crystal & space group & system & theory & remark & result \\
\hline
Ti$_2$GaSn intermetallic & I-4m2 & - & DFT (LDA) & - & volume 16.6 Å³ per atom \\
CaNi3ZnAl & P2/m & - & HISS & - & theoretical band gap 0.00 eV \\
PtCuAl$_4$ intermetallic & R-3m & - & DFT-PBEsol & - & volume 16.4 Å³ per atom \\
ScPtGa intermetallic & P-6m2 & - & mBEEF & - & volume 17.1 Å³ per atom \\
Pb$_2$Ge$_7$Si & Cm & - & MACE-MPA-0 (machine-learned potential) & - & shear modulus (Hill average) 23.01 GPa; Young's modulus (Hill average) 60.04 GPa; highest zone-centre vibration of the computed cell 310.4 cm⁻¹; Poisson's ratio (Hill average) 0.305; longitudinal speed of sound in a polycrystal 3.681 km/s; transverse speed of sound in a polycrystal 1.951 km/s \\
nickel carbide (Ni$_2$C) & I4/mcm & - & DFT-HSE06 & doubtful & theoretical band gap 0.00 eV \\
yttrium scandium indium nitride (Y$_2$ScInN$_4$) & I4/mmm & external pressure of 9 GPa & DD-RSH-CAM & - & theoretical band gap 1.74 eV \\
LuNaPo$_2$ & R-3m & - & MS0 & - & volume 32.4 Å³ per atom \\
AlHf4N4 & I4/m & at 16 GPa & HSEsol+SOC & - & theoretical band gap 0.00 eV \\
HfSnPt2Se8 & P2/m & - & DFT-HSE06 & - & theoretical band gap 0.85 eV \\
InGaAs2O8 & P-1 & on the lattice of InGaSb2O8 & DFT-r2SCAN & without LO-TO splitting & top optical phonon 659 cm⁻¹ \\
ZrFeRhGa intermetallic & F-43m & (001) biaxial strain, ε = -0.75% & DFT-HSE06 & doubtful & theoretical band gap 0.81 eV \\
In$_2$SbBi & I-42d & - & MACE-MPA-0 (machine-learned potential) & - & volume 37.7 Å³ per atom \\
Pt$_4$GeSi & P4/mmm & - & DFT-r2SCAN & - & density of states within about 0.2 eV of the Fermi level 0.265 states/eV per atom; shear modulus (Hill average) 65.30 GPa; Young's modulus (Hill average) 177.4 GPa; elastic constant C11 291.9 GPa; elastic constant C12 212.7 GPa; elastic constant C13 162.6 GPa \\
lead scandium ruthenium oxide (PbSc$_2$RuO$_6$) & R3 & (0001) biaxial strain, ε = +2% & DFT (LDA) & - & density of states within about 0.2 eV of the Fermi level 0.493 states/eV per atom; spin polarisation near the Fermi level -91.99 %; largest spin moment on one atom 1.373 μB \\
magnesium zinc oxide (Mg$_3$ZnO$_4$) & Pm-3m & (001) biaxial strain, ε = +2% & N12-SX & - & theoretical smallest direct gap 5.262 eV \\
TiZr2S3Se3 & P3m1 & on the lattice of HfZr2S3Se3 & HSEsol & - & theoretical band gap 1.05 eV \\
L10 NiFe & P4/mmm & +2.4% shear strain between [001] and [100] & DFT (LDA) & - & lowest optical phonon at the zone centre (negative if imaginary) 212.0 cm⁻¹ \\
copper germanide (Cu$_2$Ge) & Fm-3m & - & DFT-HSE06 & - & volume 15.3 Å³ per atom \\
LiO$_2$Cl & Cmcm & - & AK13 & - & mean electron mass 1.96 electron masses \\
Ti2VW & Fm-3m & - & optPBE-vdW & - & volume 16.0 Å³ per atom \\
copper indium aluminum telluride (CuIn$_4$AlTe$_8$) & P-42m & - & TASK & - & mean electron mass 0.22 electron masses \\
Ta$_2$PtCu$_3$ intermetallic & R-3m & fixed Ta$_2$PtAl$_3$ cell & DFT (LDA) & - & theoretical band gap 0.00 eV \\
HgTl$_{2}$ClF & I$\bar{4}$m2 & - & DFT-PBEsol & - & mean electronic relative permittivity 5.205; long-wavelength refractive index (mean over directions) 2.281 \\